DFT results

Hf2IrAl3(11-23) (#166) by r2SCAN -> E_surf 2.05 J m-2
CsN3 (cesium azide) (#62), (0 0 1) facet by r²SCAN+rVV10 -> E_surf 0.23 J m-2
Y2BiO2(1 0 3) (#139) by r2SCAN -> E_surf 0.84 J m-2
La3Tl5(1 1 1) (#63), alternative termination by r2SCAN -> E_surf 0.77 J m-2